DFT results

When C6H2F4O2 (P21/c) (+2% biaxial strain in the (010) plane) is calculated with HSE06+D3(BJ), the theoretical direct band gap is 4.329 eV, the energy relative to the unstrained structure is 0.819 meV/atom and the direction-averaged in-plane stress σip (positive for tension) is 0.590 GPa.

When Cs2NiTe2 (C2/m) is calculated with HSE06, the theoretical direct band gap is 2.193 eV.

When C6H6N2O2Te (P-1) (at 1.5 GPa) is calculated with DSH, the theoretical direct band gap is 3.917 eV.

We ran HSE06+D3(BJ) on C4H5BrClN3 (P-1) (at 0.5 GPa) and found that its theoretical direct band gap is 3.403 eV.

We ran GW (G0W0@PBEsol) on C18H18Br2N2O2 (P-1) (at 2 GPa) and found that its theoretical direct band gap is 5.194 eV.

We ran B3LYP on ordered Sn0.25Ge0.75Te (Pmmm) (at 2 GPa) and found that its theoretical direct band gap is 0.552 eV.

We ran HSE06 on Sc6WO12 (R-3) (+2.4% biaxial strain in the (0001) plane) and found that its theoretical direct band gap is 4.750 eV and its direction-averaged in-plane stress σip (positive for tension) is 6.941 GPa.

We ran HSE06 on Mg4SiGe3P2As6 (P1) and found that its theoretical direct band gap is 1.917 eV.